DFT results

We ran GGA-PBEsol on Cd4SSeTe2 (space group P-4m2) and found that its elastic stiffness c33 is 58.01 GPa, its elastic stiffness c44 is 19.62 GPa, its Poisson's ratio (Voigt–Reuss–Hill average) is 0.361, its polycrystalline longitudinal sound velocity is 3.466 km s⁻¹, its polycrystalline transverse sound velocity is 1.616 km s⁻¹ and its Debye temperature from elastic constants is 173.9 K.
When HfZnGa (space group P63/mmc) is calculated with GGA-PBEsol, the elastic stiffness c33 is 190.6 GPa, the elastic stiffness c44 is 105.5 GPa, the Poisson's ratio (Voigt–Reuss–Hill average) is 0.228, the polycrystalline longitudinal sound velocity is 4.780 km s⁻¹, the polycrystalline transverse sound velocity is 2.836 km s⁻¹ and the Debye temperature from elastic constants is 368.8 K.